r2SCAN+rVV10 gives the etch step (*O)3SiF + HF(g) → (*O)2SiF2 + *OH (HF breaking the Si-O back bond) on F/α-cristobalite SiO₂(101) at a coverage of 4.9 nm⁻² (1.63 nm² surface cell) a Δμ⊥ per cell (initial surface → adsorbed products, outward positive) of 0.16 e Å.
r2SCAN+rVV10 predicts that the etch step (*Ge)2Si(OH)2 + H2O(g) → (*Ge)Si(OH)3 + *GeH (H2O breaking the Si-Ge back bond; once the site has reacted with 1 H2O) on (100) surface of Si₀.₅Ge₀.₅ in the 2×1 reconstruction with one H at each end of every dimer (site: Si, initial bonds: O 1.64 Å, O 1.65 Å, Ge 2.38 Å, Ge 2.39 Å, bond broken: 2.38 Å, cell area: 1.22 nm²) (remark: one random arrangement of the alloy) has a change in outward dipole moment per cell from the initial surface to the transition state of -0.06 e Å, a Hirshfeld atomic charge q(Ge) of the reacting atom at the TS of -0.10 e, a Hirshfeld atomic charge q(Si) of the reacting atom at the TS of 0.39 e, a Hirshfeld atomic charge q(O) of the reacting atom at the TS of -0.12 e, a Hirshfeld atomic charge q(H) of the reacting atom at the TS of 0.14 e and a Δμ⊥ per cell (initial surface → adsorbed products, outward positive) of -0.12 e Å.
r2SCAN+rVV10 predicts that the etch step (*N)3SiF + HCl(g) → (*N)2SiClF + *NH (HCl breaking the Si-N back bond) on a-Si₃N₄ surface model with 4.3 NH₂ sites and 4.3 NH sites per nm² (site: Si, initial bonds: F 1.61 Å, N 1.74 Å, N 1.74 Å, N 1.75 Å, bond broken: 1.74 Å, cell area: 1.16 nm²) (remark: its edge-sharing tetrahedra may be unusually reactive; one patch of a glass that a learned potential made; one site of one small amorphous model; the surface is metastable, as it has a lower form) has a Δμ⊥ per cell (initial surface → adsorbed products, outward positive) of -0.17 e Å.
r2SCAN+rVV10 gives the etch step (*Ge)GeI3 → *GeI + GeI2(g) (GeI2 leaving) on Ge(111), with one H on each top Ge atom (1.25 nm² cell) an outward dipole difference per cell, μ_final − μ_initial, between the surfaces after and before the step, with any gaseous product desorbed of 0.16 e Å.
r2SCAN+rVV10 gives the etch step (*Si)2(*SiI)SiI + I2(g) → (*Si)(*SiI)SiI2 + *SiI (I2 breaking the Si-Si back bond) on Si(100)-(2×1), with one I on each dimer atom (1.18 nm² cell) (remark: a ligand bridges two atoms, which the equation doesn't show; includes the strain of a crowded layer) a Δμ⊥ per cell (initial surface → adsorbed products, outward positive) of -0.09 e Å.
r2SCAN+rVV10 predicts that the etch step NF3(g) → F (on 2 Mo) + NF2 (near the surface, with no covalent bond to it) (NF3 breaking its N-F bond) on monolayer MoS2, with one top S in 16 missing (1.40 nm² surface cell) has a change in outward dipole moment per cell from the initial surface to the transition state of 0.08 e Å.
r2SCAN+rVV10 gives the etch step *Ga + *OH + HCl(g) → *Ga-Cl + H2O(g) (HCl turning OH into H2O) on (OH + H)/GaN(101̄0) (1 OH per top Ga site, 1 H per top N site) (0.99 nm² surface cell) an outward dipole difference per cell, μ_final − μ_initial, between the surfaces after and before the step, with any gaseous product desorbed of -0.15 e Å.